Computed values

formula & symmetry & system & functional & result \\
\hline
W & Im$\bar{3}$m & tensile axis ∥ [110], all other σ$_{ij}$ = 0 & DFT (r2SCAN) & transverse strain (perpendicular to the load and to [001], at 1% tensile strain) -0.3 %; transverse strain (perpendicular to the load and to [001], at 2.5% tensile strain) -0.8 %; transverse strain (perpendicular to the load and to [001], at 5% tensile strain) -1.5 %; transverse strain (perpendicular to the load and to [001], at 7.5% tensile strain) -2.2 %; transverse strain (perpendicular to the load and to [001], at 10% tensile strain) -2.7 %; transverse strain (perpendicular to the load and to [001], at 12.5% tensile strain) -3.1 % \\
Ru & P6$_3$/mmc & tensile axis ∥ [10$\bar{1}$1], all other σ$_{ij}$ = 0 & DFT (r2SCAN) & transverse strain (along [-12-10], at 10.6% tensile strain) -1.8 %; transverse strain (along [-12-10], at 11.2% tensile strain) -1.9 %; transverse strain (along [-12-10], at 12.5% tensile strain) 1.0 % \\